DFT results

formula & symmetry & functional & remark & enthalpy of formation [eV/atom] \\
\hline
CrNi5 & P-62m & HSE06 & doubtful & 0.05 \\
gold silver bromide (AuAgBr6) & P312, trigonal & r2SCAN+SOC & - & -0.26 \\
HgMg3STe3 & Amm2 & r2SCAN+rVV10 & - & -0.87 \\
B2GaInN4 & I-42m, tetragonal & r2SCAN & - & -0.31 \\